Calculated properties

r2SCAN predicts that the Li-Pt-Sn compound Li3PtSn (R3m, No. 160) has an average volume per atom of 16.2 Å^3/atom.
r2SCAN predicts that Ba3P2Se8 (C2, No. 5) has a net spin moment of 0.00 μB/atom.
r²SCAN+rVV10 predicts that Np4Se7S3 (Pm) has a maximum atomic magnetic moment μ_max of 3.51 μB, a magnetization of 0.52 T, a modulus of the electron spin polarization P(EF) of 82 % and an energy by which FM order is favored over the best competing order of 9 meV per magnetic atom.
r²SCAN+U predicts that gallium aluminum chromium oxide (GaAl2CrO6) (Cmc21, No. 36) has a net spin moment of 0.00 μB/atom.